{"formula": "methylated amorphous SiO2 (a model of SiOCH), with 2.8 Si-CH3 and 1.4 OH per nm², carrying the product of Mo(CO)6 → Mo(CO)5* + CO", "case": "H2 adsorbed, A = 1.45 nm² per cell", "xc": "r2SCAN+rVV10", "remark": "not checked against measurements; one patch of a glass that a learned potential made; the slab may have a lower form", "molecular adsorption energy (negative if bound) [eV]": -0.07}
{"formula": "a-Si3N4 with 4.3 NH2/nm² and 4.3 NH/nm²", "case": "chlorotrimethylsilane adsorbed, A = 1.16 nm² per cell", "xc": "rev-vdW-DF2//r2SCAN+rVV10", "remark": "not checked against measurements; one patch of a glass that a learned potential made; the slab has a lower form", "molecular adsorption energy (negative if bound) [eV]": -0.52}
{"formula": "amorphous Al2O3 surface with an OH density of 7.2 nm⁻²", "case": "trichloro(cyclopentadienyl)hafnium adsorbed, A = 1.11 nm² per cell", "xc": "rev-vdW-DF2//r2SCAN+rVV10", "remark": "not checked against measurements; includes a surface proton's move; one patch of a glass that a learned potential made; the slab has a lower form", "molecular adsorption energy (negative if bound) [eV]": -1.56}
{"formula": "bare Ru(0001)", "case": "HfCl4 adsorbed on a full inhibitor layer of hexafluoroacetylacetone (enol) (bound by Hhfac → C5HO2F6* + ½ H2; 2.5 per nm²), less one molecule per cell,, 1.57 nm² cell", "xc": "r2SCAN+rVV10", "remark": "not checked against measurements", "molecular adsorption energy (negative if bound) [eV]": -2.97}
{"formula": "bare W(110)", "case": "(diisopropylamino)silane adsorbed on a full inhibitor layer of aniline (bound by aniline → C6H6N* + ½ H2; 2.0 per nm²), 1.48 nm² cell", "xc": "optB88-vdW//r2SCAN+rVV10", "remark": "not checked against measurements", "molecular adsorption energy (negative if bound) [eV]": -3.09}